HSE06+D3 run on Mn(NO3)2 (manganese dinitrate) (space group No. 205) (remark: the magnetic order is undecided) finished: net magnetization = 0.00 Bohr magnetons per atom
r2SCAN+rVV10 run on InAgGeSe4 (space group No. 82) finished: net magnetization = 0.00 Bohr magnetons per atom
HSE run on In17Mo3AsO36 (space group P1) finished: net magnetization = 0.00 Bohr magnetons per atom
GGA-PBEsol run on Hf23CaN12 (space group No. 25) finished: net magnetization = 0.00 Bohr magnetons per atom
r²SCAN run on Ba2Ni (space group C2/m) finished: net magnetization = 0.01 Bohr magnetons per atom
r2SCAN+rVV10 run on GaSiSe3 (space group No. 148) finished: net magnetization = 0.00 Bohr magnetons per atom
r²SCAN run on TcAg6F12 (space group No. 148) finished: net magnetization = 0.05 Bohr magnetons per atom
r²SCAN run on BiY6Se3 (space group No. 11) finished: net magnetization = 0.00 Bohr magnetons per atom
r2SCAN+rVV10 run on Sb3AsTe3 (space group R-3m) finished: net magnetization = 0.00 Bohr magnetons per atom
r2SCANh run on GaHgSbTe (space group No. 160) finished: net magnetization = 0.00 Bohr magnetons per atom
r²SCAN run on Mg6SrSi2 (space group No. 12) finished: net magnetization = 0.00 Bohr magnetons per atom
r²SCAN run on PbRh2Pr (space group No. 225) (remark: 4f moments left out) finished: net magnetization = 0.18 Bohr magnetons per atom